Compound; Case; Theory; Remark; Result
Σ5 (310)[001] symmetric tilt coincidence-site-lattice boundary in CsCl-type RhAl with Mn occupying the Al site; area per solute atom of 0.84 nm²; RPBE; not checked against measurements; Rice-Wang change in the work of separation per solute atom (negative if embrittling) (solute at its most stable site on either fracture surface) 0.07 eV
Ru(0001) with a terrace Br density of 1.0 per nm²; etch step *Ru + *Br → RuBr(g) (the Ru is an adatom, and takes Br from the terrace), 1.01 nm² surface cell; rev-vdW-DF2//r2SCAN+rVV10; "not checked against measurements; a structure isn't fully relaxed; its electronic state is in doubt; the open-shell product is less sure"; desorption energy of the gaseous product 5.66 eV
aqueous-phase Ge–Ge cleavage reaction of GeH(OH)2-GeH3 (a cluster model for Ge) with F⁻; explicit solvation by 3 further H2O, 1 mol dm⁻³ etchant, by an associative mechanism; ωB97M-V/SMD//B3LYP-D4; "this method missed its lab check; the change with temperature is unreliable; ωB97M-V's barriers for Ge and SiGe are far above those from measured etch rates"; "Gibbs energy barrier at 80 °C (largest rise from the reactants or any minimum reached first) 126.2 kJ/mol; log10 of the Eyring rate per bond in s⁻¹ (80 °C, 1 mol/L of etchant) -5.8"
bare (10-10) face of AlN; "surface Al atom (bonded to 3 N, and to Cl of the adsorbate; 0.1 Å below the adsorbate-free surface's top heavy atom) beside reacted SiH2Cl2 (split into ClH2Si (on Al and N) and Cl (on Al)), θ = 1.08 nm⁻²"; r2SCAN ΔSCF on r2SCAN+rVV10 geometries; "its lab check passed, but had no case like this; its calibration, in a metal, may not carry over; other products may be lower"; core-level Al 2p3/2 binding energy (from the vacuum level of the adsorbate-free surface, calibrated to one measured line) 78.01 eV